Calculated properties

| Compound | Symmetry | Case | Method | Remark | Formation enthalpy [eV per atom] |
|---|---|---|---|---|---|
| TiVO$_{4}$ | I$\bar{4}$m2, no. 119 | started as F222 | DFT-PBE | doubtful: it includes the strain energy of another functional's geometry | -2.61 |